Calculated properties

TASK predicts that an extra carbon atom in an interstitial position near the Al2O3/SiC(0001) boundary (4H polytype) (depth 1.1 Å in a-Al2O3 from interface 1 with the Si face (0001) of 4H-SiC, bonding 1Al+2O (charge +2) and 3Al+1O (charge -2)) (remark: one site in one model; shallow levels aren't counted; includes a wider rearrangement of the stack; the defect moves or rebonds away from this site; its depth differs with its charge) has a thermodynamically stable charge state with E_F at the 4H-SiC valence band maximum of 2 e and a stable defect charge in the n-type limit (E_F = E_CBM) of 4H-SiC of -2 e.
rev-vdW-DF2//r2SCAN+rVV10 predicts that the reaction HCl(g) → Cl(surface) + 1/2 H2(g) on Cl-covered Ta(110) at a coverage of 6.5 Cl atoms/nm², starting from the clean surface (0.92 nm² surface cell) (remark: r2SCAN+rVV10 missed its lab check) has an avg. reaction energy, zero to current coverage of -2.42 eV.
RPBE//rev-vdW-DF2 predicts that CH2NCH2 adsorbed on Pt(111) (remark: the same calculation in rev-vdW-DF2 missed its lab check) has a formation energy relative to CH4(g), NH3(g) and H2(g) of 3.28 eV.
r2SCAN molecular dynamics predicts that the recoil ejection of F from the surface of initially clean Mo(100) with 1.3 F atoms added per nm² (F knocked outward at 0° to the surface normal, no atom higher, 2 F-Mo bonds to the substrate, 0.79 nm² supercell at 0 K) (remark: not checked against measurements; the fragment may still share charge with the slab where its flight was stopped) has an outward E_kin of F after escape (estimate for 5.767 eV recoil) of 0.15 eV.
LDA predicts that (Ga, P) co-doped rutile TiO2 with 1 Ga and 1 P on Ti sites in 16 formula units (configuration: lowest energy found, geometry: stress-free, space group: P1, axes: ideal rutile with a ≤ b, single domain, 0 K, fixed strain) (remark: the same calculation in r2SCAN+rVV10 missed its lab check; the rutile cell can't hold a distortion that may lower it; the cell is polar, so this may be a frozen ferroelectric's response; undoped rutile TiO2 comes out much too soft) has a minimum principal static relative permittivity of 101, an intermediate principal static relative permittivity of 107 and a static dielectric constant ε_s (largest principal component) of 161.
PBEsol on r2SCAN geometries predicts that Sc migration by the vacancy mechanism in MoSi2 (I4/mmm) (on Mo's site, paired with a vacancy of Mo) (remark: the same calculation in r2SCAN missed its lab check; may not be converged with the cell's size; an upper bound) has an extrinsic diffusion activation energy (fixed vacancy concentration) of 5.94 eV.
HSE06 on r2SCAN geometries predicts that an O atom (bonded to 1 Ga and 3 Zn; 3.11 Å from the defect) at interstitial H (charge -1; as a hydroxyl; nearest metals Ga at 2.3 Å, Zn at 2.4 Å, Ga at 2.6 Å, Ga at 2.7 Å and Zn at 2.8 Å) in a-Ga-Zn-O (cation ratio Ga:Zn = 1:2) (remark: such values missed their lab check; a learned potential made the glass; it may ionize in a larger cell; metals trap two of the electrons, and in HSE06 such forms are almost never as stable as charge +1; the sign means little, as η is near 1) has a C_Q(¹⁷O) of -1.00 MHz.
ωB97M-V/SMD//B3LYP-D4 gives the aqueous cleavage of the Si-O bond of SiF3-OPO(OH)2 (a cluster model of phosphosilicate glass) by water (3 further explicit waters, in pure water, associative path) (remark: this method missed its lab check) a Gibbs free energy change from the separated reactants to the second intermediate, an adduct, at 25 °C of -43.0 kJ mol⁻¹.
G₀W₀@r2SCAN + r2SCAN relaxation energies predicts that Pb on Mg's site in MgZnO2 (Pmc21) (an ordered alloy) (remark: spin-orbit coupling matters here, and is left out; an unsure finite-size correction; the host's gap may be too narrow; not converged with the cell's size; not checked against measurements) has an ε(+2/+1) − E_v of 1.75 eV.
PBEsol predicts that wurtzite ZnO with Na on 4.17% of the cation sites and In on 4.17% of the cation sites (stress-free, one quasi-random Zn44Na2In2O48 cell, uniform polarization reversal through the layered hexagonal structure) (remark: not checked against measurements) has a ferroelectric switching barrier of 100.4 meV per formula unit, a ΔE between final and initial polarization states, E_final − E_initial, with dopants kept on their original sites of 3.1 meV per formula unit and a ½ΔP on switching, c-axis component of 83.2 μC cm⁻².
PBE0-D3(BJ)/SMD//B3LYP-D4 with no outer waters gives the aqueous conversion of [TiCl(OH)2(H2O)3] (octahedral, doublet) to [TiCl(OH)2(H2O)2] (trigonal bipyramidal, doublet) (balanced by liquid water) (remark: not checked against measurements) a standard Gibbs free energy change at 25 °C of -5.3 kJ mol⁻¹.
G0W0@ωB97X-D3(BJ)//ωB97X-D3(BJ) predicts that gaseous Zn(NCO) (name: (isocyanato)zinc) (remark: not checked against measurements) has a binding energy of occupied level 1 counted down from the HOMO, degenerate levels counted once of 9.1 eV, a binding energy of occupied level 2 counted down from the HOMO, degenerate levels counted once of 10.6 eV, a binding energy of occupied level 3 counted down from the HOMO, degenerate levels counted once of 10.8 eV, a binding energy of occupied level 4 counted down from the HOMO, degenerate levels counted once of 14.9 eV, a binding energy of occupied level 5 counted down from the HOMO, degenerate levels counted once of 15.1 eV and a binding energy of occupied level 6 counted down from the HOMO, degenerate levels counted once of 15.1 eV.
rev-vdW-DF2 predicts that the reaction Ru(EtCp)* + H* → Ru* + EtCpH* on Al/Ru-terminated RuAl(110) (EtCpH: 1-ethylcyclopentadiene) (remark: this method puts whole depositions too far uphill) has a reaction energy with each species adsorbed separately of 1.32 eV.
LAK on r2SCAN geometries predicts that a Zn atom (neighbours O at 1.93, 1.98 and 2.04 Å; nearest metal Zn at 2.80 Å; 1.58 Å from the defect) at an O vacancy with one H 2.4 Å away (charge 0; as H on metal; the missing O was bonded to 1 Ga and 2 Zn; the metals nearest to the vacant site are Zn at 1.6 Å, Ga at 1.8 Å, Ga at 2.7 Å, Zn at 2.9 Å and Zn at 3.4 Å) in amorphous multicomponent oxide with In, Ga and Zn cations in a mole ratio of 1:3:6 (remark: not checked against measurements; a learned potential made the glass; the isotropic part lacks core polarization; this form is never the stable one in HSE06) has a ⁶⁷Zn isotropic hyperfine parameter A_iso of 306 MHz, a principal ⁶⁷Zn hyperfine coupling constant of smallest magnitude of 295 MHz, a ⁶⁷Zn HFC tensor principal value of intermediate magnitude of 295 MHz and a principal ⁶⁷Zn HFCC (largest in magnitude) of 328 MHz.
r2SCAN+rVV10 on rescaled rev-vdW-DF2 geometries gives a single Zr-for-Co substitution 0.9 Å under the mixed Co–Si termination of CoSi(100) (off-site relaxation of Zr) (remark: the same calculation in rev-vdW-DF2 missed its lab check on pure metals; the slab may have a lower magnetic state; the clean slab may be magnetic; run without spin, though it may be magnetic; a host atom moved far off its site) a substitution energy ΔE_sub (Zr source: solid Zr, Co sink: bulk ferromagnetic Co) of -0.36 eV.
RPBE gives a single Mn adatom at an A step (with a square microfacet) of Mg(0001) (remark: the same calculation in r2SCAN+rVV10 missed its lab check on metal adatoms; the adatom is metastable, as it's lower once it enters or rearranges the surface) an atomic adsorption energy at the ascending step edge, relative to the free atom (negative if bound) of -1.965 eV.
HSE06 on r2SCAN geometries gives an O atom (bonded to 2 In and 1 Ga; 3.27 Å from the defect) at interstitial H (charge +1; as a hydroxyl; nearest metals In at 2.5 Å, In at 2.5 Å, In at 2.8 Å, In at 3.0 Å and In at 3.1 Å) in a-In-Ga-O (cation ratio In:Ga = 2:1) (remark: such values missed their lab check; a learned potential made the glass) a C_Q(¹⁷O) of 3.22 MHz.
r2SCAN-D4/SMD//B3LYP-D4 predicts that the SiH(GeH3)2-H + H2SO5 reaction (aqueous Si-H oxidation, cluster model of SiGe) (3 more explicit waters, c(etchant) = 1 mol/L, etchant preassembled, oxidation in one step) (remark: this method missed its lab check) has a free energy of the pre-reaction complex with respect to the isolated reactants at 25 °C of 33.9 kJ mol⁻¹, an activation Gibbs energy ΔG‡ with respect to separated reactants, Si–O and H–O bonds forming, Si–H and O–O bonds breaking, H transfer, 25 °C of 70.6 kJ mol⁻¹ and a G(product complex) − G(separated reactants) at 25 °C of -388.9 kJ mol⁻¹.
r2SCAN on r2SCAN+rVV10 geometries predicts that 2H-MoSe2 (P63/mmc) with Sb on 6.25% of the Se sites (2.0×10²¹ cm⁻³) (bulk layered crystal, periodic array of neutral dopants, at the undoped r2SCAN+rVV10 lattice, no spin-orbit coupling) (remark: not checked against measurements; the sampled k-points may miss some valleys) has an E_V − E_F (undoped host with the same number of holes in jellium) of 0.464 eV.
r2SCAN+rVV10 gives t-Hf0.5Zr0.5O2:La (P42/nmc) with 12.5% La on the cation sublattice and 3.12% charge-compensating V_O on the O sublattice (coherent with the (111) plane of the polar phase at +2% biaxial strain, in its own most stable orientation, one SQS supercell (Hf14Zr14La4O62)) (remark: this method missed its lab check; the polar phase is strongly distorted; the tetragonal cell is distorted, and is tetragonal only on average) an energy above the polar Pca2_1 film of -37.3 meV per formula unit.
r2SCAN + one-dimensional multiphonon theory with HSE06 coupling gives the Na_{Ga} defect in β-gallia (Ga site in a shell of 6 O, mean radius 2.00 Å, charge states +2 and +1 with net moments of 2 μB and 1 μB respectively) (remark: one charge would lose its carrier to a band; the host also self-traps holes; the repulsion is overstated; such values missed their lab check badly, and real capture can be far faster) a direct MPE hole capture cross section at room temperature (initial charge +1) of 3.9e-24 cm².
r2SCAN+rVV10 gives a C atom (in C5H13InNO; bonded to 2 H, C and In) of the adsorbed product of the step O-InMe(dmp)* + H2O → O-In(OH)(dmp)* + CH4 (earlier: InMe2(dmp) binds at O-H and loses Me as CH4; dmp = 3-dimethylaminopropyl) on hydroxyl-covered wurtzite-type ZnO(0001) bearing 5.6 bridge-bonded OH groups per square nanometer (adsorption density 0.92 nm⁻²) (remark: the slab has an unscreened polarization field; the product may have lower forms) a C–H bond length of 1.09 Å, a bond length d(C-C) of 1.52 Å, a C–In bond length of 2.17 Å and a height h above the top non-H atom of the adsorbate-free slab of 3.6 Å.
r2SCAN predicts that Ge migration by the vacancy mechanism in Ta2AlC (P63/mmc) (on Al's site, paired with a vacancy of Al) (remark: this method missed its lab check) has an extrinsic diffusion activation energy (fixed vacancy concentration) of 0.47 eV.
PBEsol on r2SCAN geometries gives interstitial Al in amorphous Hf2Si2O5N2 (defect charge +1, E_F at mid-gap, mean over cells (lowest-energy site in each)) (remark: not checked against measurements; a learned potential made the glass; charge or spin leaves the guest in some cells) a solution energy relative to bulk Al of -1.08 eV and an insertion energy relative to an isolated Al atom of -4.89 eV.
LAK on r2SCAN geometries gives a Zn atom (bonded to 5 O; 2.15 Å from the defect) at an O vacancy with two H 3.6 and 3.9 Å away (charge +2; as one H on metal and a hydroxyl; the missing O was bonded to 1 In and 3 Zn; the metals nearest to the vacant site are Zn at 1.7 Å, Zn at 2.2 Å, Zn at 2.2 Å, In at 2.5 Å and Zn at 3.0 Å) in amorphous multicomponent oxide with In, Ga and Zn cations in a mole ratio of 2:1:3 (remark: such values missed their lab check; a learned potential made the glass) a ⁶⁷Zn C_Q of -24.4 MHz.
HSE06 gives the As_{N}–Fe_{Ga} pair in wurtzite gallium(III) nitride (P63mc) (charge +1, spin 2, about C3v symmetry, nucleus: Ga with 4 N at 1.92 to 1.98 Å, 2.85 Å from the atom with the most spin, mean of 3 alike) (remark: may be spin-contaminated) a N↑ − N↓ in the atom's Voronoi cell of 0.002 electrons, a net s-electron spin within the atom's projector augmented-wave sphere of 0.001 electrons, a l = 1 component of the spin population in the atom's PAW sphere of -0.001 electrons and a d contribution to the site's PAW-sphere spin magnetisation of 0.003 electrons.
HSE06 on r2SCAN geometries gives an O atom (bonded to 3 Ga; 2.96 Å from the defect) at interstitial H (charge +1; as a hydroxyl; nearest metals Zn at 2.4 Å, Ga at 2.4 Å, Ga at 2.6 Å, Zn at 2.6 Å and Ga at 2.8 Å) in a-Ga-Zn-O (cation ratio Ga:Zn = 2:1) (remark: such values missed their lab check; a learned potential made the glass; includes a lasting rearrangement of the glass; the sign means little, as η is near 1) a C_Q(¹⁷O) of 5.67 MHz.
transition-state theory on rev-vdW-DF2//r2SCAN+rVV10 predicts that the reaction PH2* + H* → PH* + H2(g) (elimination from an adsorbed fragment; the group's H leaves with the other site's H) at neighbouring atoms of two dimers in one row (Ge-PH2 and Ge-H) on H/Ge(001)-(2×1), H-covered everywhere but the reaction site (2.56 nm² surface cell) (remark: not checked against measurements; a spin crossing wasn't calculated) has a base-10 logarithm of the barrier-crossing rate constant in s⁻¹ at 300 °C of -1.5, a base-10 logarithm of the barrier-crossing rate constant in s⁻¹ at 400 °C of 1.0 and a base-10 logarithm of the barrier-crossing rate constant in s⁻¹ at 500 °C of 2.8.
PBEsol predicts that the band of the antisymmetric Hf-Cl stretch of Cl bonded to Hf (mixed with the Hf-N stretch of NH2 bonded to Hf and Si; one mode per cell) at the reacting site after the step N-H* + HfCl4 → N-HfCl3* + HCl on amorphous Si3N4 with 4.3 NH2 and 4.3 NH per nm² (1.2 nm² cell) (remark: not checked against measurements; one small patch, and a learned potential made the glass; the product may have lower forms; less sure, as it couples to atoms that were held; rough, from few k-points) has a sum of the two in-plane components of the infrared intensity per cell of 48 km/mol.
PBEsol on r2SCAN+rVV10 geometries gives a shorted capacitor of tetragonal (P4mm) KNbO3 (001) between Rh-ended RhAl(001) electrodes (16 cation planes thick, ending in NbO2 below and KO above, CsCl-type RhAl strained to fit the film, abrupt single-domain model, polarized toward the top interface, reached by spontaneous reversal from the opposite polarity) (remark: not checked against measurements; the electrode is strained by up to 5.6%; sensitive to the k-mesh; carriers spilled into the film in r2SCAN+rVV10, so barriers and fields reflect a pinned band edge, not the interface) an electric field across the film thickness (negative when opposing the polarisation) of -0.5 MV/cm.
ωB97M-V/SMD//B3LYP-D4 gives HCl-mediated In–N bond scission in the InN model cluster In(OH)2(H2O)-NH2 in water (route starting with metal binding of the new group, in 1 M pre-associated etchant with 3 extra explicit solvent waters) (remark: this method missed its lab check; the change with temperature is unreliable; the metal has fewer neighbors than in many solids, so may react far more easily than its film; the metal may hold too few waters; ωB97M-V's barriers on metals are below measured ones) a ΔG‡(80 °C, largest rise from reactants or any earlier minimum) of 50.7 kJ mol⁻¹ and a log10 of the pseudo-first-order Eyring rate constant per bond in s⁻¹ at 80 °C and 1 mol/L preassociated etchant of 5.4.
HSE06 gives a near-interface Si-O bond in HfO2/SiO2 on Si0.75Ge0.25(001) strained to the Si lattice (1.7 Å into the amorphous SiO2 from interface 1, the upper (001) face of Si0.75Ge0.25 against SiO2, total charge 0, reaction: among the atoms of Si-O + H2O, a step that breaks Hf-O and O-H and forms O-H and Si-O) (remark: one path at one site in one model; a more direct path may be much lower; an end point may not be fully relaxed; not checked against measurements) a forward activation energy of 3.00 eV and a reverse activation energy of 0.59 eV.